When Ir3Co (Imm2, no. 44) is calculated with DFT (PBEsol), the net magnetic moment μ is 0.6 Bohr magnetons per atom. When SnPt2STe5 (Cm) is calculated with HSE06+D3(BJ) (remark: doubtful: it includes the strain energy of another functional's geometry), the E_f is -0.3 eV per atom. We ran DFT (r2SCAN) on GaAg3 (Pm-3m, no. 221) and found that its atomic volume is 17 Å³/atom. When CdHgZnSe3 (010) (Cm, no. 8) (slab thickness = 8.4 Å) is calculated with optB86b-vdW, the calculated VBM–CBM gap is 1.1 eV. We ran WC on Sc2AlIn3N6 (P31m) (remark: doubtful: it includes the strain energy of another functional's geometry) and found that its E_f is -0.8 eV per atom. We ran mBEEF on NiCu2 (P-3m1, no. 164) and found that its calculated VBM–CBM gap is 0.0 eV. When ZrNi4P2 (P42/mnm, no. 136) is calculated with DFT (PBEsol), the calculated VBM–CBM gap is 0.0 eV. We ran HISS on SrAg2Al2 (P4/nmm, no. 129) and found that its average DOS within approximately ±0.4 eV of the Fermi level is 0.435 states/eV per atom. When Ru2Ir2Co (Immm) is calculated with mBEEF, the net magnetic moment μ is 0.3 Bohr magnetons per atom. We ran optPBE-vdW on MgZn7SeTe7 (Pmm2, no. 25) and found that its E_f is -0.6 eV per atom. We ran mBEEF on a neutral Al-on-Si antisite in Co2Al3Si (Fd-3m) (24-atom cell) and found that its average DOS within approximately ±0.4 eV of the Fermi level is 0.274 states/eV per atom. When MgAg2I4 (I-42m, no. 121) is calculated with GFN1-xTB (tight binding), the K0 is 12 GPa. When Ti4AuSbN2 (P-6m2, no. 187) is calculated with hybrid DFT (HSE06), the average DOS within approximately ±0.4 eV of the Fermi level is 0.536 states/eV per atom. When Cr substituting for Si in BaSiO3 (P212121) (1 in 8) is calculated with DD-r2SCANH, the calculated largest gap near EF is 6.314 eV, the calculated energy gap between occupied and unoccupied states is 6.314 eV, the net spin magnetization integrated over the cell is 2 Bohr magnetons and the highest spin moment of any atom is 1.671 Bohr magnetons. When a two-dimensional structure of Hf2TiSe4Te2 (C2/m, no. 12) (1-layer) is calculated with MS0, the average DOS within approximately ±0.2 eV of the Fermi level is 0.244 states/eV per atom. In experiments on TiO2 (rutile, P42/mnm), the mean surface energy is 2.2 J/m² (calorimetry). We ran HSE03 on ramsdellite titanium(IV) oxide (100) (Pnma, no. 62) (slab thickness = 18.8 Å) (remark: doubtful: it includes the strain energy of another functional's geometry) and found that its surface energy γ is 0.5 J m-2.